Computed values

Ga1 Nb1 Pd1 in #194 / DFT (r2SCAN) / ⟨V_Bader⟩(Nb): 14.5 Å^3 / ⟨V_Bader⟩(Pd): 18.3 Å^3 / ⟨V_Bader⟩(Ga): 14.2 Å^3
RaBi6O4(PO4)4 in P-1 / DFT (r2SCAN) / ⟨V_Bader⟩(Ra): 25.1 Å^3 / ⟨V_Bader⟩(Bi): 18.4 Å^3 / ⟨V_Bader⟩(P): 2.8 Å^3 / ⟨V_Bader⟩(O): 14.7 Å^3
Sn3 Ti2 in #64 / DFT (r2SCAN) / ⟨V_Bader⟩(Ti): 12.7 Å^3 / ⟨V_Bader⟩(Sn): 26.4 Å^3
Rh2 Te6 V1 in #12 / r2SCAN+rVV10 / ⟨V_Bader⟩(Rh): 17.1 Å^3 / ⟨V_Bader⟩(V): 11.4 Å^3 / ⟨V_Bader⟩(Te): 31.0 Å^3